| Compound | System | Method | Remark | Result |
|---|---|---|---|---|
| adsorbate-free Co(0001) | surface Co atom (bonded to H and 9 Co; level with the adsorbate-free surface's top heavy atom; one of 3 alike) beside reacted HBr (split into Br (on Co) and H (on Co)), adsorbed at an areal density of 1.19/nm² | r2SCAN ΔSCF on r2SCAN+rVV10 geometries | other products may be lower; about the mean of a spin-split line | core-level Co 2p3/2 binding-energy shift (relative to the substrate's own line) -0.10 eV; initial-state part of the Co 2p3/2 shift (relative to the substrate's own line) -0.12 eV; final-state (screening) part of the Co 2p3/2 shift (relative to the substrate's own line) 0.02 eV |
| the gas-phase ligand exchange BBr3 + Zn(C2H5)2 → BBr2CH2CH3 + Zn(C2H5)Br | - | ωB97X-D3(BJ) | - | B-C distance (new bond in the first product) 1.56 Å; B-C Mayer bond order (new bond in the first product) 1.17; Hirshfeld charge on the B in the first product 0.14 e; Zn-Br distance (new bond in the second product) 2.24 Å; Zn-Br Mayer bond order (new bond in the second product) 1.04; Hirshfeld charge on the Zn in the second product 0.48 e |